We ran DFT-PBEsol on MoWO5 (I4mm) and found that its N(E) within ~0.2 eV of E_F is 0.399 states/eV per atom, its Hill shear modulus is 51.18 GPa, its Young's modulus (Voigt–Reuss–Hill average) is 138.3 GPa, its elastic stiffness c11 is 311.1 GPa, its elastic stiffness c12 is 180.1 GPa and its elastic stiffness c13 is 108.3 GPa.

We ran DFT-r2SCAN on Fe6Co4NiPd (C2/m) (remark: doubtful: it relaxed to a cell whose proportions differ from the given one's by over 8%) and found that its cell volume per atom is 11.9 A^3/atom.

When L12 Pt3Fe (Pm-3m) is calculated with DFT-PBEsol (remark: not the ground state; without LO-TO splitting), the highest phonon wavenumber at q = 0 (without LO–TO splitting) is 194 cm-1.

We ran DFT-PBEsol on tetragonal ordered Ga0.5Al0.5N (P-4m2) (at 10 GPa) (remark: without LO-TO splitting) and found that its highest phonon wavenumber at q = 0 (without LO–TO splitting) is 807 cm-1.

When rhombohedral MgSc2O4 (R3m) is calculated with DFT-PBEsol (remark: without LO-TO splitting), the highest phonon wavenumber at q = 0 (without LO–TO splitting) is 649 cm-1.

We ran DFT-PBEsol on orthorhombic NbTiN2 (Pmma) and found that its Debye temperature (elastic) is 765.1 K.

We ran WC on orthorhombic Cu3SrBaO5 (Amm2) and found that its N(E) within ~0.4 eV of E_F is 0.279 states/eV per atom.

We ran AM05 on orthorhombic Mg4CdS2Se3 (Imm2) (remark: doubtful: it includes the strain energy of another functional's geometry) and found that its formation energy from the elements is -1.11 eV atom⁻¹.